compound & symmetry & case & method & remark & result \\
\hline
MoTe$_{2}$ & - & sheet, +4.8% uniaxial strain along a shortest lattice vector & PBE & - & energy difference ΔE with respect to the unstrained lattice 17.82 meV/atom; in-plane uniaxial stress (+ tensile, − compressive) 2.942 N/m \\
In2PAs & P-4m2 & +4.5% uniaxial strain along [001] & PET-OMAD-S (machine-learned potential) & - & energy difference ΔE with respect to the unstrained lattice 8.502 meV/atom; stress along the uniaxial loading direction (positive for tension) 2.357 GPa \\
InGaPAs & P3m1 & -2.4% biaxial strain in the (0001) plane, other dimensions held & PBEsol & - & energy difference ΔE with respect to the unstrained lattice 14.48 meV/atom; mean biaxial stress (tension positive) -4.142 GPa \\
TiSiC$_{2}$ & P6$_{3}$mc & +2% biaxial strain in the (0001) plane, other dimensions held & PBE & - & energy difference ΔE with respect to the unstrained lattice 12.46 meV/atom; mean biaxial stress (tension positive) 8.151 GPa \\
Cu$_{3}$N & Pm$\bar{3}$m & -3.6% uniaxial strain along [001], other dimensions held & AM05 & - & energy difference ΔE with respect to the unstrained lattice 17.22 meV/atom; stress along the uniaxial loading direction (positive for tension) -12.13 GPa \\
PtHgIn & P3m1 & -3.6% biaxial strain in the (0001) plane & r²SCAN & doubtful & energy difference ΔE with respect to the unstrained lattice 18.48 meV/atom \\
ordered Sn$_{1.5}$Ge$_{1.5}$N$_{4}$ & Pm & -3% biaxial strain in the (001) plane, other dimensions held & PET-OMat-S+D3(BJ) (machine-learned potential) & - & energy difference ΔE with respect to the unstrained lattice 21.73 meV/atom; mean biaxial stress (tension positive) -9.161 GPa \\
La2FeCoSi2 & P-4m2 & -2.25% biaxial strain in the (001) plane, other dimensions held & PET-OMat-S (machine-learned potential) & - & energy difference ΔE with respect to the unstrained lattice 15.23 meV/atom; mean biaxial stress (tension positive) -5.336 GPa \\
AgInSeTe & I212121 & -2.4% biaxial strain in the (001) plane & PET-OMAD-S (machine-learned potential) & - & energy difference ΔE with respect to the unstrained lattice 4.232 meV/atom; mean biaxial stress (tension positive) -0.942 GPa \\
NbW$_{2}$S$_{6}$ & - & sheet, +2.4% uniaxial strain along a shortest lattice vector, other dimensions held & PET-MAD-S 1.6 (machine-learned potential) & - & energy difference ΔE with respect to the unstrained lattice 6.564 meV/atom; in-plane uniaxial stress (+ tensile, − compressive) 2.810 N/m \\
ordered Si$_{0.5}$Ge$_{0.5}$ & R$\bar{3}$m & +0.5% uniaxial strain along [0001] & Tersoff (force field) & - & energy difference ΔE with respect to the unstrained lattice 0.272 meV/atom; stress along the uniaxial loading direction (positive for tension) 0.817 GPa \\
ordered Sc$_{0.8}$In$_{0.2}$N & I4/m & +1% biaxial strain in the (001) plane & PBEsol & - & energy difference ΔE with respect to the unstrained lattice 2.778 meV/atom; mean biaxial stress (tension positive) 3.882 GPa \\
SrC$_{2}$N$_{2}$S$_{2}$ & C2/c & -0.8% uniaxial strain along [010] & PBEsol & - & energy difference ΔE with respect to the unstrained lattice 0.142 meV/atom; stress along the uniaxial loading direction (positive for tension) -0.237 GPa \\
CdHgZn2Se4 & P3m1 & +1% biaxial strain in the (11-20) plane & RPBE & - & energy difference ΔE with respect to the unstrained lattice 1.134 meV/atom; mean biaxial stress (tension positive) 0.658 GPa \\
ordered Hf$_{0.6}$Zr$_{0.4}$S$_{0.6}$Se$_{1.4}$ & P3m1 & -1.5% biaxial strain in the (0001) plane & rVV10 & - & energy difference ΔE with respect to the unstrained lattice 4.858 meV/atom; mean biaxial stress (tension positive) -2.149 GPa \\
ordered SnS$_{0.5}$Se$_{1.5}$ & P3m1 & +2% biaxial strain in the (0001) plane, other dimensions held & LDA & - & energy difference ΔE with respect to the unstrained lattice 8.659 meV/atom; mean biaxial stress (tension positive) 2.739 GPa \\
Mo$_{4}$GaSe$_{8}$ & F$\bar{4}$3m & +1.2% biaxial strain in the (110) plane & MACE-MPA-0 (machine-learned potential) & - & energy difference ΔE with respect to the unstrained lattice 2.473 meV/atom; mean biaxial stress (tension positive) 1.549 GPa \\
rock-salt AlN & - & +1.6% biaxial strain in the (111) plane & MEAM (force field) & - & energy difference ΔE with respect to the unstrained lattice 9.060 meV/atom; mean biaxial stress (tension positive) 10.16 GPa \\
Ir$_{2}$GeSi$_{2}$ & I4/mmm & +2.25% biaxial strain in the (001) plane, other dimensions held & PET-OMat-S (machine-learned potential) & - & energy difference ΔE with respect to the unstrained lattice 17.93 meV/atom; mean biaxial stress (tension positive) 7.368 GPa \\
SnHfSiO6 & P2 & +2% uniaxial strain along [010] & r²SCAN & doubtful: it includes the strain energy of another functional's geometry & energy difference ΔE with respect to the unstrained lattice 1.015 meV/atom \\
ordered Hg$_{0.25}$Zn$_{0.75}$S & P3m1 & -0.75% biaxial strain in the (0001) plane & PET-OMat-S (machine-learned potential) & - & energy difference ΔE with respect to the unstrained lattice 0.880 meV/atom; mean biaxial stress (tension positive) -0.882 GPa \\
ordered W$_{0.5}$Mo$_{0.5}$Se$_{2}$ & - & sheet, +1.5% biaxial strain in its plane & Stillinger-Weber (force field) & - & energy difference ΔE with respect to the unstrained lattice 6.217 meV/atom; mean normal membrane stress (tension positive) 2.048 N/m \\
ordered InSe$_{0.75}$S$_{0.25}$ & - & sheet, +1.6% biaxial strain in its plane & PBE & - & energy difference ΔE with respect to the unstrained lattice 3.429 meV/atom; mean normal membrane stress (tension positive) 0.969 N/m \\
ordered K$_{0.5}$Na$_{0.5}$BiHf$_{2}$O$_{6}$ & Pmm2 & -1% biaxial strain in the (100) plane & SevenNet-l3i5 (machine-learned potential) & - & energy difference ΔE with respect to the unstrained lattice 2.190 meV/atom; mean biaxial stress (tension positive) -2.484 GPa \\